DFT results

C7H6CuIN4 [C2, #5] was studied in r²SCAN+rVV10, where its distance to the next valence band equals 0.01 eV. Within r²SCAN, RuNi2Y3 [P4/mmm, #123] is found to have a formation energy of -0.34 eV/atom.